GAM predicts that Ru8Ga (I4/mmm, #139) has a D(E) averaged from about 0.2 eV below to about 0.2 eV above E_F of 0.930 states/eV per atom.
OFR2 predicts that Hf3TiN2 (Amm2, #38) (+1% equibiaxial strain in (001)) has a D(E) averaged from about 0.2 eV below to about 0.2 eV above E_F of 0.448 states/eV per atom.
r2SCAN meta-GGA gives Au3Cu (Pm-3m, #221) (+1% equibiaxial strain in (110)) (remark: doubtful) a D(E) averaged from about 0.2 eV below to about 0.2 eV above E_F of 0.315 states/eV per atom and an average Fermi velocity of 9.062 10⁵ m/s.
DFT (PBEsol) predicts that ZrFeRhIn (F-43m, #216) has a D(E) averaged from about 0.2 eV below to about 0.2 eV above E_F of 0.237 states/eV per atom, an average Fermi velocity of 2.647 10⁵ m/s, a VRH shear modulus G of 87.61 GPa, a Hill Young's modulus E_H of 226.8 GPa, a stiffness matrix element C11 of 283.6 GPa and a stiffness matrix element C12 of 133.5 GPa.
DFT (PBEsol) gives BaPdBiO6 (P312, #149) a D(E) averaged from about 0.2 eV below to about 0.2 eV above E_F of 0.964 states/eV per atom.
r2SCAN meta-GGA gives TiNb4 (I4/m) (at 6 GPa) a D(E) averaged from about 0.2 eV below to about 0.2 eV above E_F of 1.444 states/eV per atom.
r²SCAN+rVV10 predicts that Nb2N (I41/amd, #141) (lattice fixed to that of Mo2N) has a D(E) averaged from about 0.2 eV below to about 0.2 eV above E_F of 0.396 states/eV per atom.
r²SCAN+rVV10 predicts that TiNi6Si (P4/mmm) has a D(E) averaged from about 0.2 eV below to about 0.2 eV above E_F of 0.425 states/eV per atom.
N12 gives ScZrP2 (R-3m, #166) a D(E) averaged from about 0.2 eV below to about 0.2 eV above E_F of 0.365 states/eV per atom and an average Fermi velocity of 6.430 10⁵ m/s.
OFR2 gives Ta5Mn4Co (P4/mmm, #123) a D(E) averaged from about 0.2 eV below to about 0.2 eV above E_F of 0.315 states/eV per atom, an electron spin polarization in an energy window around E_F of 30.55 % and a maximum local spin moment of 1.397 μ_B.
optPBE-vdW gives D022 VAl3 (I4/mmm, #139) a D(E) averaged from about 0.2 eV below to about 0.2 eV above E_F of 0.249 states/eV per atom and an average Fermi velocity of 2.043 10⁵ m/s.
HSE06 hybrid DFT gives Zr3Ni4Zn2 (C2/m, #12) a D(E) averaged from about 0.2 eV below to about 0.2 eV above E_F of 0.401 states/eV per atom.
vdW-DF3-opt1 gives TiMo5Ir2 (P-4m2, #115) a D(E) averaged from about 0.2 eV below to about 0.2 eV above E_F of 1.039 states/eV per atom.
r2SCAN meta-GGA gives FeIr3 (P63/mmc, #194) (remark: not the ground state) a D(E) averaged from about 0.2 eV below to about 0.2 eV above E_F of 0.940 states/eV per atom, an electron spin polarization in an energy window around E_F of 54.34 % and a maximum local spin moment of 3.141 μ_B.
DFT (PBEsol) predicts that Mo5Ni4 (I4/mmm, #139) (+2% strain along [110], no Poisson relaxation) has a D(E) averaged from about 0.2 eV below to about 0.2 eV above E_F of 0.938 states/eV per atom, a total energy per atom referenced to zero strain of 5.161 meV per atom and a uniaxial stress (+ tensile, − compressive) of 6.424 GPa.
DFT (PBEsol) gives Fe2PdAl2B2 (Cmmm, #65) (-1.6% equibiaxial strain in (001)) a D(E) averaged from about 0.2 eV below to about 0.2 eV above E_F of 0.432 states/eV per atom, an electron spin polarization in an energy window around E_F of 0.22 %, a maximum local spin moment of 1.058 μ_B, a total energy per atom referenced to zero strain of 6.493 meV per atom and a mean in-plane stress (negative in compression) of -6.329 GPa.
DFT-LDA gives Ti3CoPd2Ge3 (Amm2, #38) a D(E) averaged from about 0.2 eV below to about 0.2 eV above E_F of 0.836 states/eV per atom.
DFT (PBEsol) predicts that ScTi2N3 (P-3m1, #164) (lattice fixed to that of ScHf2N3) has a D(E) averaged from about 0.2 eV below to about 0.2 eV above E_F of 0.381 states/eV per atom.
DFT (PBEsol) gives TaCo4 (I4/m) (remark: doubtful: it relaxed to a cell whose proportions differ from the given one's by over 8%) a D(E) averaged from about 0.2 eV below to about 0.2 eV above E_F of 1.342 states/eV per atom, an electron spin polarization in an energy window around E_F of -18.35 % and a maximum local spin moment of 0.895 μ_B.
r2SCAN meta-GGA gives TaWCo6 (Pmm2, #25) (-1% equibiaxial strain in (001)) a D(E) averaged from about 0.2 eV below to about 0.2 eV above E_F of 0.706 states/eV per atom, an electron spin polarization in an energy window around E_F of -30.69 % and a maximum local spin moment of 1.030 μ_B.
DFT (PBEsol) gives Hf4Ru5Zn (P4/mmm, #123) (15 GPa) a D(E) averaged from about 0.2 eV below to about 0.2 eV above E_F of 0.339 states/eV per atom.
DFT (PBEsol) predicts that Zr2ScN (P63/mmc) has a D(E) averaged from about 0.2 eV below to about 0.2 eV above E_F of 1.124 states/eV per atom.
DFT (PBEsol) gives Hf2CoCu3Al2 (P3m1, #156) (under uniaxial strain of +0.8% in the [11-20] direction) a D(E) averaged from about 0.2 eV below to about 0.2 eV above E_F of 0.532 states/eV per atom, a total energy per atom referenced to zero strain of 0.601 meV per atom and a uniaxial stress (+ tensile, − compressive) of 1.638 GPa.
LAK gives TaPd (P4/nmm, #129) (under uniaxial strain of +1% in the [100] direction) a D(E) averaged from about 0.2 eV below to about 0.2 eV above E_F of 0.453 states/eV per atom and an average Fermi velocity of 5.048 10⁵ m/s.
r2SCAN meta-GGA predicts that MnP-type IrSi (Pnma, #62) has a D(E) averaged from about 0.2 eV below to about 0.2 eV above E_F of 0.410 states/eV per atom.
mTASK gives Cd5Se3Te2 (C2/m, #12) (1.5 GPa) a D(E) averaged from about 0.2 eV below to about 0.2 eV above E_F of 0.072 states/eV per atom.
SCAN gives Li4Zn3 (P6/mmm, #191) a D(E) averaged from about 0.2 eV below to about 0.2 eV above E_F of 0.317 states/eV per atom.
SCAN+rVV10 gives WAsBi (I4/mmm, #139) (lattice fixed to that of WSbBi) a D(E) averaged from about 0.2 eV below to about 0.2 eV above E_F of 0.675 states/eV per atom.
OFR2 predicts that PtVMoTe6 (Cm) has a D(E) averaged from about 0.2 eV below to about 0.2 eV above E_F of 0.349 states/eV per atom.
SCAN gives HgSn2Se3 (I4/mmm, #139) a D(E) averaged from about 0.2 eV below to about 0.2 eV above E_F of 0.309 states/eV per atom.
r2SCAN meta-GGA gives Mn4FePtCo4 (P4mm, #99) a D(E) averaged from about 0.2 eV below to about 0.2 eV above E_F of 0.822 states/eV per atom, an electron spin polarization in an energy window around E_F of 29.77 %, a VRH shear modulus G of 95.82 GPa, a Hill Young's modulus E_H of 243.7 GPa, a stiffness matrix element C11 of 270.2 GPa and a stiffness matrix element C12 of 122.0 GPa.
HSE06 hybrid DFT gives Sc4RuNi2Zn (R-3m, #166) a D(E) averaged from about 0.2 eV below to about 0.2 eV above E_F of 0.456 states/eV per atom.